MnPd2Pt2Zn3 [Pmmm] | PBEsol | electronic density of states near the Fermi level (within about 0.4 eV): 0.278 states/eV per atom | spin polarisation of the electronic states near the Fermi level: -11.59 % | Voigt–Reuss–Hill shear modulus: 70.92 GPa | VRH Young's modulus: 188.3 GPa | highest Γ-point phonon frequency of the simulation cell: 232.6 cm⁻¹ | largest local spin magnetic moment μ_spin: 3.914 μB
Sn7Ge4Si3 [Cm, #8], As-for-Ge substitution (next to 3 Ge and 1 Sn), sublattice concentration 1/12 | SevenNet-l3i5 (machine-learned potential) | substitutional energy: 0.18 eV